the Cu adatom on Al-terminated D513 Cu2Al3(0001), ideal cut by r²SCAN (remark: not checked against measurements; another, rearranged cut of this plane is lower; this ideal face wouldn't be stable in equilibrium) => effective formation energy at 300 °C relative to the stoichiometric bulk crystal 0.13 eV
the gas-phase dissociative electron attachment e⁻ + AsCl2(SH) → AsCl(SH)⁻ + Cl by ωB97M-V//ωB97X-D3(BJ) (remark: not checked against measurements) => 0 K thermochemical threshold energy 1.30 eV
m-HfO2 (001) slab in vacuum (P21/c, 6 cation layers), εxx = εyy = -1.5%, clean slab by r2SCAN+rVV10 (remark: not checked against measurements; the k-mesh can miss a band edge) => ionisation energy I (mean of top and bottom faces) 7.56 eV, EA (average of both surfaces) 3.31 eV, calculated band gap (counting any surface states) 4.2 eV
gas-phase electron–TaH2F3 collision process yielding the TaHF3⁺ fragment ion, a neutral H atom and 2 free electrons by B2GP-PLYP-D3(BJ)//ωB97X-D3(BJ) (remark: not checked against measurements) => 0 K thermochemical threshold energy 10.39 eV
dissociation of BCl3(OH2) into BCl2(OH2) and Cl in the gas phase by B2GP-PLYP-D3(BJ)//ωB97X-D3(BJ) (remark: not checked against measurements) => 0 K bond dissociation energy 4.90 eV
the aqueous oxidation of the Ge-H bond of Ge(SiH3)2(OH)-H (a cluster model of SiGe) by H2O2, 3 further explicit waters, etchant at 1 mol/L, one-step oxidation by ωB97M-V/C-PCM//B3LYP-D4 (remark: this method missed its lab check; the change with temperature is unreliable; B3LYP-D4 and ωB97M-V disagree, so the saddle may be misplaced; probably too high, as this functional overestimates saddles with a long O-O bond; ωB97M-V's barriers for Ge and SiGe are far above those from measured etch rates) => log10 of the per-bond transition state theory rate in s⁻¹ at 80 °C in 1 M etchant -11.6
gas-phase insertion Pt(CH3)2(cod) + SiCl2 → Pt(SiCl2CH3)(CH3)(cod), cod: 1,5-cyclooctadiene by transition-state theory with Eckart tunneling on ωB97M-V//ωB97X-D3(BJ) (remark: this method missed its lab check on rates; overstated, as the saddle lies below the reactants; may be far slower at low pressure) => log10 rate constant (cm3 molecule-1 s-1, 100 °C, high-P limit) -10.4, log10 rate constant (cm3 molecule-1 s-1, 200 °C, high-P limit) -11.6, log10 rate constant (cm3 molecule-1 s-1, 300 °C, high-P limit) -12.3, log10 rate constant (cm3 molecule-1 s-1, 400 °C, high-P limit) -12.9
gaseous MoCl5, 10 Pa in 100 Pa N2 by unimolecular rate theory on PBE0-D3(BJ) (remark: the same calculation in ωB97M-V missed its lab check on main-group rates) => log10 of an upper bound on the total one-step unimolecular decomposition rate in s⁻¹ at 100 °C -8.6, log10 of an upper bound on the total one-step unimolecular decomposition rate in s⁻¹ at 200 °C -3.7, log10 of an upper bound on the total one-step unimolecular decomposition rate in s⁻¹ at 300 °C -0.8, log10 of an upper bound on the total one-step unimolecular decomposition rate in s⁻¹ at 400 °C 1.1, temperature where the upper bound to the summed rate of one-step unimolecular decomposition pathways equals 0.01 s⁻¹ 250 °C